Computed values

| compound | space group | method | result |
|---|---|---|---|
| Sc$_4$Pt$_2$Zn$_5$ | P2/m | r2SCAN | ħω_p (intraband, unscreened) 3.71 eV; minimum Drude plasma frequency over polarization directions 3.31 eV; lowest plasmon energy 12.58 eV; plasmonic FOM (−Re ε/Im ε) at 633 nm 0.70; percentage of solar radiation absorbed by an opaque slab 35 %; luminous transmittance T$_{lum}$ for a 10 nm thin film 36 % |
| NbIrAl$_2$ | P4/mmm | r2SCAN | ħω_p (intraband, unscreened) 5.04 eV; minimum Drude plasma frequency over polarization directions 4.99 eV; lowest plasmon energy 20.62 eV; percentage of solar radiation absorbed by an opaque slab 43 %; luminous transmittance T$_{lum}$ for a 10 nm thin film 24 %; width of the photon-energy range with hyperbolic dispersion 0.00 eV |